DFT results

With r2SCAN meta-GGA, we obtain for Pt vacancy in Pt2Al3 [P-3m1] (remark: not checked against measurements; a lower path may exist) a saddle-point volume minus initial-state volume for a jump along c of 9.2 Å³, a ν* (Vineyard), ∥ c of 2.7 THz and an unstable-mode frequency (magnitude) at the saddle point for diffusion along [001] of 3.1 THz.
In experiments on Ni2Si (Pnma), the work function is 4.9 eV. Calculations on the (102) surface of Ni2Si [Pnma] (outer planes as cut: Ni2/Ni2/Ni/Ni at depths of 0.0/0.3/0.8/1.2 Å, axes: 5.0 × 3.7 × 7.0 Å) with rev-vdW-DF2 (remark: not checked against measurements) yield a work function of 5.05 eV.
With PBE0-D3(BJ)/SMD//B3LYP-D4, we obtain for the aqueous reaction SiF(GeH3)3 + H2O → SiF(OH)(GeH3)2 + GeH4 (undissociated molecules at 1 mol/L in pure water, no explicit solvent) (remark: checked against only a few measurements) a Gibbs free energy of reaction at 25 °C of -70.5 kJ mol⁻¹.
With RPBE on rescaled r2SCAN geometries, we obtain for a free-standing 1.1 nm thick (100) film of CoSi [P213] (20 atomic layers, both faces Co/Si-terminated and cut 1.32 Å above the next Co/Si layer) (remark: not checked against measurements) a formation energy per atom relative to the parent bulk crystal at 0 K of 0.288 eV/atom and an effective surface energy γ_eff at 0 K (excess energy per nominal area) of 2.33 J m⁻².
Calculations on the reaction O-H* + Ru(cymene)(chd) → O-Ru(cymene)(chd·H)* (Ru(cymene)(chd) = (1,3-cyclohexadiene)(p-cymene)ruthenium) at a full inhibitor layer of (dimethylamino)trimethylsilane (bound by SiMe3(NMe2) + H* → SiC3H9* + C2H7N; 0.7 per nm²) on methylated amorphous SiO2 (a model of SiOCH), with 2.8 Si-CH3 and 1.4 OH per nm² (1.45 nm² cell) with rev-vdW-DF2//r2SCAN+rVV10 (remark: not checked against measurements; one patch of a glass that a learned potential made; the slab may have a lower form) yield a ΔE_rxn (separated reactants → adsorbed products) of -0.28 eV.
With B3LYP-D4/C-PCM with no outer waters, we obtain for aqueous [Si(C2H4NO2)2(OH)2] (octahedral, singlet, ligand bound by 2 amine N and 2 carboxyl O; ligand, in any protonation state: glycinate) a length of the shortest bond between Si and a carboxyl O of the ligand of 1.829 Å, a max r(Si–O) for bound carboxyl O of 1.845 Å, a silicon–amine nitrogen bond length of 1.945 Å and a Si–OH bond length of 1.707 Å.
Calculations on a Zn atom (bonded to 4 O; 2.64 Å from the defect) at an O vacancy (charge 0; the missing O was bonded to 1 In and 2 Ga; nearest metals Ga at 1.6 Å, In at 1.7 Å, Ga at 2.4 Å, Zn at 2.6 Å and In at 3.4 Å) in amorphous 3:1:1 indium-gallium-zinc oxide with r2SCAN meta-GGA (remark: such values missed their lab check; a learned potential made the glass) yield a ⁶⁷Zn C_Q of -14.9 MHz and an electric field gradient asymmetry parameter of 0.79.
Calculations on an In atom (bonded to 5 O; 3.88 Å from the defect) at an O vacancy holding two H (charge +2; as one H on metal and a hydroxyl; the missing O was bonded to 3 In and 1 Zn; nearest metals In at 2.0 Å, Zn at 2.1 Å, In at 2.3 Å, In at 2.7 Å and Ga at 3.1 Å) in amorphous 4:2:3 indium-gallium-zinc oxide with r2SCAN meta-GGA (remark: such values missed their lab check, which had only other elements; a learned potential made the glass) yield an indium-115 quadrupolar coupling C_Q of -234 MHz and an electric field gradient asymmetry parameter of 0.86.
Calculations on lutetium monosilicide [Cmcm, no. 63] with r2SCAN meta-GGA (remark: not checked against measurements) yield an open-sheet share of the Fermi surface area of 100 %.
Calculations on a C atom (in C2H6N; bonded to 3 H and N; one of 2 alike) of reacted Mo(NtBu)2(NMe2)2 (split into C10H24MoN3 (on Mo) and C2H6N (on Mo)) on bare Mo(110) (coverage 0.65 per nm²) with PBEsol ΔSCF on r2SCAN+rVV10 geometries (remark: its lab check passed, but had no case like this; other products may be lower) yield a C 1s binding energy (referenced to the Fermi level, calibrated to one measured line) of 285.40 eV.
Calculations on the reaction O-H* + AlMe2(OiPr) → O-AlMe2* + iPrOH (AlMe2(OiPr) = isopropoxodimethylaluminium) at a full inhibitor layer of (dimethylamino)trimethylsilane (bound by SiMe3(NMe2) + H* → SiC3H9* + C2H7N; 2.7 per nm²) on a-Al2O3 with an OH site density of 7.2 sites/nm² (at a gas pressure of 10 Pa, in a 1.11 nm² simulation cell) with transition-state theory on optB88-vdW//r2SCAN+rVV10 (remark: not checked against measurements; from a constrained structure, not a true saddle; one patch of a glass that a learned potential made; the slab has a lower form; the top may be a constrained point on the way into the layer; with estimated vibrations) yield an Arrhenius activation energy for reaction from the adsorbed state (250 °C) of 0.95 eV, a decadic logarithm of the rate coefficient in s⁻¹ for reaction out of the adsorbed state at 250 °C of 3.9, a log10(k_−1/s⁻¹) for the reverse step at 250 °C of 2.2 and a log10 of the reactive sticking coefficient at 250 °C of -6.7.
With r2SCAN meta-GGA, we obtain for a Zn atom (bonded to 3 O and 1 H; to 4 O without the defect; 1.78 Å from the defect) at an O vacancy holding one H (charge -1; as H on metal; the missing O was bonded to 1 Ga and 2 Zn; nearest metals In at 1.6 Å, In at 1.8 Å, Zn at 1.9 Å, Zn at 3.5 Å and In at 3.6 Å) in amorphous 5:1:3 indium-gallium-zinc oxide (remark: such values missed their lab check; a learned potential made the glass; it may ionize in a larger cell; metals trap two of the electrons, and in HSE06 such forms are almost never as stable as charge +1) a ⁶⁷Zn C_Q of -25.4 MHz and an electric field gradient asymmetry parameter of 0.80.
With r2SCAN meta-GGA, we obtain for the Σ19 (116)[1-10] symmetric tilt grain boundary in fcc Ir (remark: this method missed its lab check; may include another fault beside the boundary; may depend on the cell's size) a GB energy of 1.715 J m⁻² and a V_xs/A of 0.32 Å.
With r2SCAN on r2SCAN+rVV10 geometries, we obtain for an O atom (in C5O5W; bonded to C and W) of the adsorbed product of the step W(CO)5* → W(CO)4* + CO* (earlier: W(CO)6 dissociates at its bond to CO) on bare Rh(111) (coverage 1.01 per nm²) (remark: the product may have lower forms) a Bader charge on O in the ground state of -1.16 e, an atoms-in-molecules (AIM) charge on O with the core vacancy present and its charge counted of -0.76 e and a Bader electrons gained by the adsorbate upon core-hole creation (overestimates the charge transfer) of 0.96.
With HISS, we obtain for a single N-for-O substitution in amorphous-phase InGaZnO4 (O site, original bond lengths Zn–O 1.97 Å, Ga–O 2.01 Å, In–O 2.11 and 2.54 Å, E_F at the CBM, referenced to ½N2 and ½O2) (remark: a learned potential made the glass; not checked against measurements, and a related check on crystals missed; one site in one model) an E_form, charge state +1 of 6.36 eV and an E_form, charge state -1 of 3.95 eV.
With scalar-relativistic r2SCAN, we obtain for an isolated He⁰–Ar⁰ atom pair (lowest-energy electronic solution found) an E_HOMO at R = 0.25 Å of -2.42 eV, an E_HOMO at R = 0.3 Å of -3.21 eV, an E_HOMO at R = 0.35 Å of -3.72 eV, an E_HOMO at R = 0.4 Å of -3.88 eV, an E_HOMO at R = 0.45 Å of -3.86 eV and an E_HOMO at R = 0.5 Å of -3.77 eV.